DFT results

| formula | symmetry | system | theory | average volume per atom [Å³ per atom] |
|---|---|---|---|---|
| monoclinic La3Ru2Zn4 intermetallic | #12 | - | r2SCAN+SOC | 22.1 |
| tetragonal Sc4RuCo intermetallic | #97 | at 6 GPa | SevenNet-l3i5 (machine-learned potential) | 18.5 |
| orthorhombic Nb5Ir7 intermetallic | #25 | at 4 GPa | r2SCAN meta-GGA | 15.4 |
| tetragonal barium cadmium nitride (Ba2CdN2) | #139 | - | DFT (PBEsol) | 23.3 |